Simulation summary

1. RbK3Ag2As2 (rubidium potassium silver arsenide) [#6]: r2SCAN r2SCAN gap without the coupling 1.47 eV
2. GeO6S2 [#14]: r2SCAN r2SCAN gap without the coupling 3.97 eV
3. CaMgBr4 (calcium magnesium bromide) [#12]: r2SCAN r2SCAN gap without the coupling 4.83 eV
4. HfTi2Pt4Sb4 (hafnium titanium platinum antimonide) [#121]: r2SCAN r2SCAN gap without the coupling 1.03 eV
5. C11H16N2O2S [#2]: r2SCAN r2SCAN gap without the coupling 3.44 eV
6. intermetallic Sr2Pb [#62]: r2SCAN r2SCAN gap without the coupling 0.39 eV
7. B2S4Sn [#66]: r2SCAN r2SCAN gap without the coupling 1.89 eV
8. C13H14BrNO [P-1]: r2SCAN r2SCAN gap without the coupling 2.81 eV
9. BaMgBe2F8 (barium magnesium beryllium fluoride) [#12]: r2SCAN r2SCAN gap without the coupling 7.84 eV
10. Rb3CaZn2F9 (rubidium calcium zinc fluoride) [#164]: r2SCAN r2SCAN gap without the coupling 5.68 eV
11. Ca2MgCl6 (calcium magnesium chloride) [#12]: r2SCAN r2SCAN gap without the coupling 5.79 eV
12. C6H18N2O10Te2V2 [P21/c]: r2SCAN r2SCAN gap without the coupling 3.24 eV
13. Li2HfF6 (lithium hafnium fluoride) [#162]: r2SCAN r2SCAN gap without the coupling 8.30 eV
14. AlB6O18Sr6Y [#148]: r2SCAN r2SCAN gap without the coupling 5.74 eV
15. C11H6Li2N6O [#46]: r2SCAN r2SCAN gap without the coupling 3.15 eV
16. Al2S4Te [#87]: r2SCAN r2SCAN gap without the coupling 2.00 eV